First-principles data

In₄RhLaSi₂ [No. 123]; PBEsol; DOS within ~0.2 eV of E_F: 0.320 states/eV per atom; shear modulus (VRH average): 29.15 GPa; Young's modulus (Voigt–Reuss–Hill average): 78.49 GPa; elastic constant C11: 112.9 GPa; elastic constant C12: 71.65 GPa; elastic constant C13: 67.38 GPa